Calculated properties

Task: estimate the r2SCAN+rVV10 result for Ti 2-atom cluster supported on TiN(111) with a complete NH layer occupying the next layer of N sites (lowest-energy configuration found, surface reaction allowed) (remark: this method missed its lab check; it reacts with the surface, and a lower structure may well be missing; an idealized termination).
Answer: binding energy per atom against isolated adatoms (positive if bound) 0.82 eV, energy per atom relative to the bulk metal -0.64 eV and binding energy per atom against free atoms (positive if bound) 5.52 eV

Q: What does r2SCAN+rVV10 give for Rh_2 on Cl-terminated Si(100)-(2×1), one Cl per dimer atom (lowest-energy configuration found, surface reaction allowed) (remark: this method missed its lab check; an atom lies within the surface; it reacts with the surface, and a lower structure may well be missing)?
A: The binding energy per atom against isolated adatoms (positive if bound) is 0.31 eV, the energy per atom relative to the bulk metal is 0.53 eV and the binding energy per atom against free atoms (positive if bound) is 5.26 eV.